First-principles data

At the HSE06-D3(BJ)//r²SCAN+rVV10 level, the reaction SiH2Cl* → SiH2* + Cl* (decomposition of an adsorbed fragment; the group's Cl moves to a surface Si atom that is three or more bonds from its site, and its Si atom bonds to a surface Si atom that is two bonds from its site) at the two atoms of one dimer (Si-SiH2Cl and Si-Cl) on otherwise clean silicon(001)-2×1, strained by +3.0% in-plane (surface cell area 2.51 nm²) (remark: not checked against measurements; a bare dimer is flat rather than buckled in some state; on this stretched face a flat dimer may be lower; the path was followed in a higher electronic state; the reference surface relaxed to a lower form) shows an energy change of the reaction of -0.49 eV. At the ωB97M-V//r²SCAN+rVV10 level, the reaction In(CH3)3(g) → In(CH3)2* + CH3* (dissociative adsorption; In(CH3)2 goes to the Sb atom and CH3 to the Al atom) at two bonded surface atoms (bare Al and bare Sb) on unpassivated clean AlSb(110) surface (surface cell area 1.61 nm²) (remark: not checked against measurements) shows a reaction energy ΔE, separated reactants → product of -2.11 eV. At the optB88-vdW//rev-vdW-DF2 level, the reaction SiH3CH3* → CH3* + SiH3* on Si-terminated MnP-type RhSi(011) (axes b < a < c) precovered with 20.2 Rh per nm² (1.58 nm² surface supercell) (remark: not checked against measurements; it may split as it lands) shows a reaction energy with each species adsorbed separately of -1.41 eV. According to RPBE//rev-vdW-DF2, the reaction Ni(Me-amd)2* → Ni(Me-amd)* + Me-amd* on Al/Ni-terminated NiAl(110) precovered with 4.9 CN per nm² (1.64 nm² cell, Me-amd: N,N'-dimethylacetamidinate) (remark: this method puts whole depositions too far uphill) has a reaction energy with each species adsorbed separately of -0.98 eV. According to r²SCAN+rVV10, the etch step *AlF + *O + HF(g) + HF(g) → *AlF-F + *O-H + HF(g) (HF splitting its H-F bond over AlF and O, with a second HF as the proton's relay) on amorphous Al2O3 with 7.2 F per nm² (at a site with one Al that starts bonded to F at 1.78, O at 1.80, O at 1.88, O at 1.88 and O at 1.88 Å, 1.11 nm² cell) (remark: not checked against measurements; one patch of a glass that a learned potential made; one site of one small amorphous model; other bonds change too; the surface is metastable, as it has a lower form) has a net energy change from separated reactants to separated products at the best site located of -1.40 eV. According to rev-vdW-DF2, the reaction CH3CCHC(CH2)O* → CH2CCHC(CH2)O* + H* on Ni/Si-terminated NiSi(010) (axes b < a < c) (remark: not checked against measurements) has a reaction energy with each species adsorbed separately of 0.04 eV. At the rev-vdW-DF2//r²SCAN+rVV10 level, the reaction O-H* + SiH2(NEt2)2 → O-SiH2(NEt2)* + HNEt2 (first ligand exchange) on hydroxylated anatase TiO2(001) (4.7 terminal OH nm⁻²) (surface cell area 1.28 nm²) (remark: not checked against measurements) shows a reaction energy ΔE, separated reactants → separated products of -0.99 eV, an E(adsorbed products) − E(separated reactants), before desorption of -1.36 eV and a desorption energy E_des (gaseous product) of 0.38 eV. At the rev-vdW-DF2 level, NH2* → NH* + H* on Ru(10-15) precovered with 8.9 × 10¹⁴ NH cm⁻² (1.35 nm² surface supercell) (remark: not checked against measurements; the layer rearranges into a higher form than its reference, and a lower one may exist) shows a reaction energy with each species adsorbed separately of 0.40 eV. According to r²SCAN+rVV10//rev-vdW-DF2, H2O(a) → OH(a) + H(a) on the Rh(211) surface with a preadsorbed chlorine density of 5.6 atoms/nm² (1.07 nm² surface supercell) (remark: not checked against measurements; the slab's lower magnetic state isn't used) has a reaction energy with each species adsorbed separately of 0.43 eV. According to RPBE//rev-vdW-DF2, the reaction CH3OH* → CH3* + OH* on Mo(321) precovered with 1.8 acac per nm² (1.67 nm² cell, acac: acetylacetonate) (remark: not checked against measurements; the layer has a lower arrangement that the search missed) has a reaction energy with each species adsorbed separately of -2.03 eV. At the RPBE//rev-vdW-DF2 level, the elementary step CH3N(CH3)CH2CH* → CH3N(CH3)CHCH* + H* at the Co/Si-terminated (110) surface of CoSi2 (remark: not checked against measurements) shows a reaction energy with each species adsorbed separately of -0.01 eV. According to r²SCAN+rVV10//rev-vdW-DF2, CH2NH2* dissociation to CH2NH* + H* at the (111) surface of platinum (remark: not checked against measurements) has a reaction energy with each species adsorbed separately of 0.26 eV. According to optB88-vdW//rev-vdW-DF2, the reaction Ir(EtCp)(cod)* + O* → Ir(cyclo[CH2CH2CHCHCH2CHCHCH])(EtCp)* + OH* on Ir(100) (cod: 1,5-cyclooctadiene) (remark: this method puts whole depositions too far uphill; an adsorbate's ring lies on the surface, and has nearly left its metal) has a reaction energy with each species adsorbed separately of -2.92 eV. According to PBE0-D3(BJ) on r²SCAN+rVV10 geometries, the reaction Ge-Se + NH3 → Ge-NH2 + H-Se of one molecule with one Ge-Se bond in amorphous-phase GeSe (typical-bond average, N = 3) (remark: the same calculation in r2SCAN+rVV10 missed its lab check on reaction energies; a learned potential made the glass; many such bonds gave no path; at some sites the attacked bond doesn't fully break) has a net reaction energy E_rxn (reference: molecule in vacuum and empty glass matrix, negative values favorable) of 1.25 eV. At the r²SCAN+rVV10//rev-vdW-DF2 level, the reaction Hf(MeCp)(NH3)* → Hf(MeCp)* + NH3* on Hf/N-terminated HfN(100) (remark: this method puts whole depositions too far uphill) shows a reaction energy with each species adsorbed separately of -0.42 eV. According to rev-vdW-DF2, AlH(CH3)2I* → AlH(CH3)2* + I* on Al/Cu-terminated η2-CuAl(001) (axes b < c < a) (remark: this method puts whole depositions too far uphill) has a reaction energy with each species adsorbed separately of -0.24 eV. At the r²SCAN+rVV10//rev-vdW-DF2 level, SiH2SiH2* → 2 SiH2* over Cl-covered, Si-terminated Mo3Si(110) at an Cl density of 4.4 nm⁻² (1.35 nm² surface supercell) (remark: not checked against measurements) shows a reaction energy with each species adsorbed separately of -0.37 eV. At the RPBE//rev-vdW-DF2 level, the reaction Al(CH3CH(CH2)CH3)Cl2* → AlCl2* + CH3CH(CH2)CH3* on Al/Ru-terminated RuAl(110) (remark: this method puts whole depositions too far uphill) shows a reaction energy with each species adsorbed separately of 0.07 eV. According to RPBE//r²SCAN+rVV10, the etch step (*O)3Si(NH2) + HCl(g) → (*O)2SiCl(NH2) + *OH (HCl breaking the Si-O back bond) on α-cristobalite SiO2(101) with a surface NH2 density of 4.9 nm⁻² (1.63 nm² supercell) (remark: not checked against measurements; the surface is metastable, as it has a lower form) has a ΔE (separated reactants → product) of 1.30 eV and a reaction energy ΔE at the best site identified (product minus isolated reactants) of 0.61 eV. At the r²SCAN+rVV10 level, the reaction C2H5* → H* + C2H4(g) (β-hydride elimination; the group's β H atom goes to the Si atom that bore the alkyl) at the two atoms of one dimer (Si-C2H5 and Si-H) on 3C-SiC(001)-2×1 with the rest of the surface covered by H (surface cell area 1.52 nm²) (remark: not checked against measurements; other bonds change too) shows a reaction energy to the separated products of 3.06 eV, a surface reaction energy excluding product desorption of 2.85 eV and a desorption energy E_des (gaseous product) of 0.21 eV. At the HSE06-D3(BJ)//r²SCAN+rVV10 level, the etch step (*N)2SiF2 + HF(g) + H2O(g) → (*N)SiF3 + *NH + H2O(g) (HF breaking the Si-N back bond, with H2O as the proton's relay; once the site has reacted with 1 HF; the site also has a dative bond to *NH2) on β-Si3N4(0001) with 6.0 NH2 and 6.0 NH per nm² (1.50 nm² cell) (remark: not checked against measurements; other bonds change too) shows a minimum ΔE_rxn over the sites sampled (separated reactants → separated products) of -1.41 eV. According to r²SCAN+rVV10, the reaction Zn-O + HF → Zn-F + H-O of one molecule with one Zn-O bond in amorphous-phase ZnSnO3 (one typical site with d(Zn–O) = 2.09 Å, CN(attacked Zn) = 5 O, CN(leaving O) = 2 Sn + 1 Zn, angles at O = 97° and 122° to this bond) (remark: this method missed its lab check on reaction energies; a learned potential made the glass; other bonds change too; the search is unsure in glasses with a metal; the molecule falls apart with no barrier; the attacked bond doesn't fully break; includes a lasting rearrangement of the glass) has a net reaction energy E_rxn (reference: molecule in vacuum and empty glass matrix, negative values favorable) of 0.26 eV. According to RPBE//r²SCAN+rVV10, the reaction SiCl3* + H* → SiCl2* + HCl(g) (elimination from an adsorbed fragment; the group's Cl leaves with the other site's H, and its Si atom bonds to that site) at neighbouring atoms of two dimers in one row (Ge-SiCl3 and Ge-H) on hydrogen-passivated (2×1) reconstruction of the germanium (001) surface, outside the reaction site (surface cell area 2.56 nm²) (remark: not checked against measurements) has a reaction energy to the separated products of 1.28 eV, a surface reaction energy excluding product desorption of 1.38 eV and a desorption energy E_des (gaseous product) of -0.11 eV. According to r²SCAN+rVV10, the reaction Ca-O + NH3 → Ca-NH2 + H-O of one molecule with one Ca-O bond in amorphous CaMgSi2O6 (at one 2.38 Å bond picked for a low transition state, with the attacked Ca bonded to 5 O, and the leaving O to 1 Si and 3 Ca at angles of 112°, 118° and 136° to the bond) (remark: this method missed its lab check on reaction energies; a learned potential made the glass; other bonds change too; the search is unsure in glasses with a metal) has a net reaction energy E_rxn (reference: molecule in vacuum and empty glass matrix, negative values favorable) of 0.63 eV.